First-principles data

BaTiGeO5 (C2/c, monoclinic) was studied in r2SCAN (remark: elastically unstable), where its mass density equals 5.15 g/cm^3.

Within r2SCAN, CaAgScSe3 (P21/m) is found to have a mass density of 5.17 g/cm^3.

Within r2SCAN+U, La3CoO7 (Cmcm, orthorhombic) is found to have a mass density of 6.37 g/cm^3.

BaMg2AuIn (I4mm, tetragonal) was studied in r2SCAN (remark: elastically unstable), where its mass density equals 5.99 g/cm^3.